Within r2SCAN, with HSE06's ε∞, CaFeOSe (Pnma, no. 62) is found to have a static relative permittivity of 10.